Computed values

InGaZnO₄ in the amorphous state, O atom (bonded to 1 In, 1 Ga and 2 Zn; 3.39 Å from the defect) at an O vacancy holding two H (charge +2; as one H on metal and a hydroxyl; the missing O was bonded to 1 In and 2 Ga; nearest metals Ga at 1.9 Å, Ga at 2.1 Å, In at 2.3 Å, Zn at 2.9 Å and Zn at 3.1 Å) by r²SCAN (remark: not checked against measurements; a learned potential made the glass; includes a lasting rearrangement of the glass; without the cell's charged background, about 0.2 eV higher per unit of positive charge; with the core hole its sign may differ) => O 1s XPS binding energy shift (initial-state approximation) referenced to the mean of all O sites in the defect-free film 0.02 eV, initial-state ΔBE(O 1s) vs. the same atom without the defect -0.15 eV
non-crystalline SiO₂ with 4.1 surface OH groups per square nanometer, reaction O-H* + Ru(EtCp)2 → O-Ru(EtCp)* + EtCpH (Ru(EtCp)2 = bis(ethylcyclopentadienyl)ruthenium) at a full inhibitor layer of tris(dimethylamino)(methyl)silane (bound by SiMe(NMe2)3 + H* → SiC5H15N2* + C2H7N; 1.4 per nm²), surface cell area 1.45 nm² by r2SCAN+rVV10 (remark: one patch of a glass that a learned potential made; the slab has a lower form) => Bader charge on the reacting O atom in the transition state -1.45 e, Bader charge on the reacting H atom in the transition state 0.44 e, Bader charge on the reacting Ru atom in the transition state 0.78 e, Bader charge on the reacting C atom in the transition state -0.19 e